monoclinic W2Mo2Se3Te5 (space group Pm), [100], [010] shear strain component = +2.25%
functional: rev-vdW-DF2
density of states N(E) averaged over approximately E_F ± 0.4 eV: 0.304 states/eV per atom

trigonal ordered Ta0.75Nb0.25Ni2 (space group P3m1), [0001], [1-100] shear strain component = +1.5%
functional: AM05
density of states N(E) averaged over approximately E_F ± 0.4 eV: 1.274 states/eV per atom

monoclinic ordered TiSi0.625Ge0.375 (space group P2/m), +3% strain along the [001] axis, no transverse cell relaxation
functional: PBEsol
density of states N(E) averaged over approximately E_F ± 0.4 eV: 0.591 states/eV per atom
strain-induced change in total energy: 9.379 meV/atom
σ (uniaxial, tension positive): 6.770 GPa

hexagonal SrHfZn6Ge3 (space group P-6), (0001)-plane biaxial strain: +1.6%, cell clamped out of plane
functional: PBE
density of states N(E) averaged over approximately E_F ± 0.4 eV: 0.264 states/eV per atom

monoclinic Ga5AlN3Sb3 (space group Pm), (010)-plane biaxial strain: +2%, cell clamped out of plane
functional: PBE
remark: doubtful
density of states N(E) averaged over approximately E_F ± 0.4 eV: 0.145 states/eV per atom

orthorhombic MnIr3 (space group Cmcm), +2% biaxial strain parallel to (001)
functional: SCAN
density of states N(E) averaged over approximately E_F ± 0.4 eV: 0.884 states/eV per atom
largest on-site spin moment: 3.138 μ_B
strain-induced change in total energy: 19.87 meV/atom
average in-plane stress (tensile positive): 10.79 GPa

hexagonal Au2Nb3S6Te (space group P-62m)
functional: WC
density of states N(E) averaged over approximately E_F ± 0.4 eV: 0.377 states/eV per atom

trigonal Sn2Si6C7Ge (space group P3m1), +2.4% biaxial strain parallel to (0001)
functional: GFN1-xTB (tight binding)
density of states N(E) averaged over approximately E_F ± 0.4 eV: 0.029 states/eV per atom
strain-induced change in total energy: 15.55 meV/atom
average in-plane stress (tensile positive): 7.820 GPa

tetragonal NiMn (space group P4/mmm)
functional: PBEsol
remark: doubtful
density of states N(E) averaged over approximately E_F ± 0.4 eV: 0.943 states/eV per atom

tetragonal Ru4Pt2NiAl7 (space group P4mm), 4 GPa
functional: TPSS
density of states N(E) averaged over approximately E_F ± 0.4 eV: 0.430 states/eV per atom

rhombohedral Ga4C (space group R-3m)
functional: PBEsol
density of states N(E) averaged over approximately E_F ± 0.4 eV: 0.253 states/eV per atom

trigonal ordered CuS0.5Se0.5 (space group P3m1), +2% biaxial strain parallel to (0001)
functional: LDA
density of states N(E) averaged over approximately E_F ± 0.4 eV: 0.341 states/eV per atom
strain-induced change in total energy: 8.186 meV/atom
average in-plane stress (tensile positive): 3.531 GPa

orthorhombic RuIr2NbO8 (space group Cmm2), -0.5% biaxial strain parallel to (001)
functional: PBEsol
density of states N(E) averaged over approximately E_F ± 0.4 eV: 0.424 states/eV per atom
strain-induced change in total energy: 0.658 meV/atom
average in-plane stress (tensile positive): -1.664 GPa

δ-MoN (space group P6_3mc), +2.4% [0001] uniaxial strain
functional: PBE
density of states N(E) averaged over approximately E_F ± 0.4 eV: 0.429 states/eV per atom

trigonal SnSi5C3Ge3 (space group P3m1), +1% [0001] uniaxial strain
functional: PBE
density of states N(E) averaged over approximately E_F ± 0.4 eV: 0.137 states/eV per atom
strain-induced change in total energy: 1.245 meV/atom
σ (uniaxial, tension positive): 2.417 GPa

WMo5C6 (space group Amm2), -1% uniaxial strain along [001]
functional: PBE
density of states N(E) averaged over approximately E_F ± 0.4 eV: 0.211 states/eV per atom

monoclinic TaSiC2 (space group Pm), -2.25% [001] uniaxial strain
functional: r2SCAN
density of states N(E) averaged over approximately E_F ± 0.4 eV: 0.311 states/eV per atom
strain-induced change in total energy: 4.517 meV/atom
σ (uniaxial, tension positive): -5.171 GPa

orthorhombic CrFePtPd (space group Pmm2)
functional: rSCAN
density of states N(E) averaged over approximately E_F ± 0.4 eV: 0.793 states/eV per atom
largest on-site spin moment: 3.384 μ_B

tetragonal VNbO4 (space group I-4m2), spin polarisation off
functional: r2SCAN
density of states N(E) averaged over approximately E_F ± 0.4 eV: 0.525 states/eV per atom
energy difference E − E_FM (reference initialized as FM): 884.6 meV per V atom

m-Ni4B3
functional: PBEsol
density of states N(E) averaged over approximately E_F ± 0.4 eV: 0.410 states/eV per atom

Mo2AgTe4 (space group Fd-3m)
functional: PBE
density of states N(E) averaged over approximately E_F ± 0.4 eV: 0.580 states/eV per atom
spin polarization ratio near the Fermi energy: 29.96 %
largest on-site spin moment: 1.927 μ_B

monoclinic Pt4Ni4Ge3Si5 (space group Pm), +1.2% [010] uniaxial strain
functional: PBEsol
density of states N(E) averaged over approximately E_F ± 0.4 eV: 0.284 states/eV per atom
strain-induced change in total energy: 0.697 meV/atom
σ (uniaxial, tension positive): 1.385 GPa

orthorhombic TaWMo2Si8 (space group Pmmm), +0.75% biaxial strain parallel to (100)
functional: SCAN
density of states N(E) averaged over approximately E_F ± 0.4 eV: 0.200 states/eV per atom

orthorhombic WPtSi (space group Amm2)
functional: revPBE
density of states N(E) averaged over approximately E_F ± 0.4 eV: 0.563 states/eV per atom